Calculated properties

crystal; symmetry; case; method; remark; result
amorphous Si3N4 with surface densities of 4.3 NH2 and 4.3 NH per nm²; -; reaction N-H* + Si3H8 → N-SiH2(SiH3)* + SiH4, cell footprint 1.16 nm²; HSE06-D3(BJ)//r2SCAN+rVV10; "r2SCAN+rVV10 missed its lab check on barriers; its edge-sharing tetrahedra may be unusually reactive; one patch of a glass that a learned potential made; other bonds change too; the saddle may be that of another motion; the slab has a lower form"; "activation barrier (from the adsorbed state) 1.18 eV; transition-state energy (relative to the separated reactants) 0.38 eV"
formation of the ScCl2⁺/SH⁻ ion pair in electron collisions with free ScCl2(SH) molecules; -; -; ωB97M-V//ωB97X-D3(BJ); not checked against measurements; thermochemical threshold energy at 0 K 8.78 eV
polar orthorhombic (Pca21) HfO2 with 75% Zr on the cation sites, the dopants filling adjacent cation planes in turn, normal to the b axis; -; no applied stress, Zr24Hf8O64 supercell, polarity inversion in 32 f.u. via the lowest-energy unconstrained route found; DFT (PBEsol); not checked against measurements; switching barrier 47.5 meV per formula unit
HfO2 (amorphous, 6.7 surface OH per nm²); -; O atom (bonded to C and Si, and to Hf of the surface) of intact adsorbed SiMe3(OMe), coverage 0.84 × 10¹⁴ cm⁻²; HSE06 ΔSCF on r2SCAN+rVV10 geometries; "not checked against measurements; one small patch, and a learned potential made the glass"; core-level O 1s binding-energy shift (relative to O bonded to C and Si in gaseous SiMe3(OMe)) -0.21 eV
sapphire (aluminium oxide); -; aluminum-site antimony (SbAl), overall spin moment 1 μB when the defect charge is -1, 0 μB when it is -2; DD-r2SCAN; such values missed their lab check; emission width at 0 K (hole capture at charge -2) 0.69 eV
defect complex V_O + 2 F near the heterointerface of an amorphous Al2O3 film on amorphous InGaZn4O7; -; 2.2 Å deep in a-InGaZn4O7, measured from interface 1; HISS; "one site in one model; shallow levels aren't counted"; stable charge across the gap of amorphous InGaZn4O7 0.00 e
CH2NH2(ads) → CH2NH(ads) + H(ads) on Ni-terminated δ-Ni2Si(100) (axes b < a < c); -; -; harmonic transition-state theory on rev-vdW-DF2; this method missed its lab check on barriers; "log10 of the forward rate constant in s⁻¹ (200 °C) 4.1; log10 of the forward rate constant in s⁻¹ (300 °C) 5.8; log10 of the forward rate constant in s⁻¹ (400 °C) 7.1; log10 of the backward rate constant in s⁻¹ (300 °C, per site at unit coverages) 5.8"
Ru(CH3NC(CH3)NCH2)(Me-amd)(CO)2 adsorbed on Ru/Si-terminated CsCl-type RuSi(110); -; Me-amd: N,N'-dimethylacetamidinate; optB88-vdW//rev-vdW-DF2; "the same calculation in rev-vdW-DF2 missed its lab check; some starts fell apart, so it may be short-lived"; formation energy (against Ru(s), CH4(g), NH3(g), H2O(g) and H2(g)) 10.13 eV
a-SiO2 (4.1 Si-CH3/nm²); -; "Al atom (in C4H10Al; bonded to 2 C, and to O of the surface) of reacted AlEt3 (split into C4H10Al (on O) and C2H5 (on Si)), coverage 0.69 × 10¹⁴ cm⁻²"; PBEsol ΔSCF on r2SCAN+rVV10 geometries; "not checked against measurements; one small patch, and a learned potential made the glass; other products may be lower"; core-level Al 2p3/2 binding-energy shift (relative to Al bonded to 3 C in gaseous AlEt3) 0.15 eV
TiCpCl adsorbed on N/Ti-terminated TiN(100); -; -; rev-vdW-DF2; this method missed its lab check; formation energy (against Ti(s), CH4(g), HCl(g) and H2(g)) 2.25 eV
In9 Pt13; C2/m; r2SCAN-relaxed structure, b < c < a; r2SCAN + Boltzmann transport with a constant mean free path; not checked against measurements; "transverse orbital magnetoresistance Δρ/ρ (averaged over three axes, with field times mean free path at 100 T nm) 3.9 %; transverse orbital magnetoresistance Δρ/ρ (averaged over three axes, with field times mean free path at 1000 T nm) 83 %; longitudinal orbital magnetoresistance Δρ/ρ (averaged over three axes, with field times mean free path at 100 T nm) 2.0 %; longitudinal orbital magnetoresistance Δρ/ρ (averaged over three axes, with field times mean free path at 1000 T nm) 29 %"
fluorinated β-Ga2O3(010), with 11.6 F per nm²; -; reaction Ga(CO)* + 3 F* → Ga vacancy + GaF3(CO)(g) at a top Ga atom (originally bonded to 3 F and 2 O), 1.37 nm² cell; RPBE//r2SCAN+rVV10; "not checked against measurements; the surface is metastable, as it has a lower form"; desorption energy of the etch product 2.17 eV